Calculations on an H atom (neighbours Zn at 1.74 Å (which has 3 O), In at 1.94 Å (3 O); nearest O at 3.05 and 3.08 Å) at an O vacancy holding one H (charge 0; as H on metal; the missing O was bonded to 2 In and 2 Zn; nearest metals In at 1.8 Å, In at 2.2 Å, Zn at 2.3 Å, Zn at 2.5 Å and Ga at 4.0 Å) in low-density amorphous InGaZnO4 (5.24 g/cm³) with r2SCAN meta-GGA (remark: not checked against measurements; a learned potential made the glass; this form is never the stable one in HSE06) yield an isotropic ¹H hyperfine coupling of 149 MHz, a principal ¹H hyperfine value (smallest in size) of 146 MHz, a principal ¹H hyperfine value (middle in size) of 148 MHz and a principal ¹H hyperfine value (largest in size) of 154 MHz.